Simulation summary

crystal  space group  case  lab value  theory  result
rhombohedral H$_3$LiMg  No. 161  +2.25% shear strain between [11-20] and [1-100]  -  r²SCAN  lowest optical phonon frequency at Γ (imaginary shown as negative) 202.2 cm-1; average high-frequency dielectric constant 3.606; zero-frequency electronic refractive index (directional average) 1.899
triclinic AgF$_6$Ti  No. 2  +0.5% biaxial strain in the (001) plane  -  r²SCAN  lowest optical phonon frequency at Γ (imaginary shown as negative) 89.84 cm-1
gamma-Ge$_3$N$_4$  -  +2% uniaxial strain along [001], other dimensions held  -  PET-OMAD-S (machine-learned potential)  lowest optical phonon frequency at Γ (imaginary shown as negative) 141.1 cm-1
monoclinic AlInRb$_2$S$_4$  No. 10  -  -  PBEsol  lowest optical phonon frequency at Γ (imaginary shown as negative) 62.24 cm-1; average high-frequency dielectric constant 5.554; zero-frequency electronic refractive index (directional average) 2.357
BaLaNO  R3m  +1.5% biaxial strain in the (10-10) plane, other dimensions held  -  HSE06  lowest optical phonon frequency at Γ (imaginary shown as negative) 51.20 cm-1
tetragonal Al$_2$FeMn  No. 123  -  -  PBEsol  lowest optical phonon frequency at Γ (imaginary shown as negative) 216.4 cm-1
ScInAlN3  P3m1  -0.75% uniaxial strain along [1-100]  -  PBEsol  lowest optical phonon frequency at Γ (imaginary shown as negative) 131.3 cm-1; average lattice thermal conductivity at 300 K 9.787 W m-1 K-1; phonon thermal conductivity κ$_{ph}$ in the plane normal to c at 300 K 10.54 W m-1 K-1; c-axis κ$_{lat}$ at 300 K 8.276 W m-1 K-1; κ$_l$,avg (300 K, no isotope scattering) 9.794 W m-1 K-1
ZnPb2SnTe4  P2/m  -  -  r²SCAN  lowest optical phonon frequency at Γ (imaginary shown as negative) -55.96 cm-1
monoclinic Cu$_2$GeHgS$_2$Te$_2$  No. 5  +2% biaxial strain in the (010) plane  -  vdW-DF2  lowest optical phonon frequency at Γ (imaginary shown as negative) 31.99 cm-1
Rh3NiGa2  P-3m1  +1.5% shear strain between [0001] and [11-20]  -  PET-OMat-S (machine-learned potential)  lowest optical phonon frequency at Γ (imaginary shown as negative) 111.4 cm-1
rock-salt InSe  -  +2.25% biaxial strain in the (001) plane  -  vdW-DF3-opt2  lowest optical phonon frequency at Γ (imaginary shown as negative) 62.31 cm-1
orthorhombic CSi  No. 44  at 4 GPa  CSi (4H, P63mc): thermal conductivity = 4.9 W/(cm K) (very high purity, lightly n-type)  PBEsol  lowest optical phonon frequency at Γ (imaginary shown as negative) 300.5 cm-1; average lattice thermal conductivity at 300 K 261.5 W m-1 K-1; κ$_l$,avg (300 K, no isotope scattering) 283.1 W m-1 K-1